Formula  Symmetry  Method  Calculated min. direct gap [eV]
BeGeAs2  I-42d  HSE06  1.69